Calculations on Si: the Si(001) surface with 3 P and 3 H added, and 2 Si removed, structure 41070a with PBEsol yield a total energy change from the initial state of -2.42 eV.